At the DFT (PBE) level, NaBiZr2O6 (space group Amm2) shows a volume of 14.7 Å3/atom.
According to rev-vdW-DF2, NbTiS4 (space group P-6m2) has a volume of 19.1 Å3/atom.
At the DFT (PBEsol) level, CdPbSeTe (space group R3m, #160) (+3% uniaxial deformation along [11$\bar{2}$0]) shows a volume of 27.9 Å3/atom.
According to DFT (PBE), Re$_2$MoTi (space group Fm$\bar{3}$m, #225) has a volume of 15.2 Å3/atom.